## (NH$_{4}$)$_{3}$RbSn$_{4}$Cl$_{12}$ in P1, no. 1
r2SCAN results
compression modulus: 10 GPa

## Chevrel-phase PuMo$_{6}$Se$_{8}$
r2SCAN results
density ρ: 7.71 g/cm^3
energy relative to competing phases: -14 meV atom⁻¹
cohesion energy: 4.64 eV atom⁻¹
density of states at the Fermi level: 0.49 per eV per atom

## Mg$_{2}$TiSnO$_{6}$ in R$\bar{3}$, no. 148
r2SCAN results
E$_{form}$: -2.77 eV atom⁻¹

## BaNd$_{4}$Os$_{5}$Si$_{15}$ (110) in I4, no. 79
r2SCAN results
E$_{surf}$: 1.45 J m⁻²